Calculated properties

Crystal, Symmetry, Method, Volume [Å³ per atom]
rhombohedral Li2CrMoO4, No. 166, r²SCAN+U, 9.4
rhombohedral Y2Po2Te, No. 166, HSE06+D3, 33.4